Mg5 P1 Pd6 (Cmmm) by r2SCAN -> elastic constant C11 176 GPa, elastic constant C12 48.5 GPa, elastic constant C13 98.3 GPa, elastic constant C22 170 GPa, elastic constant C23 110 GPa, elastic constant C33 117 GPa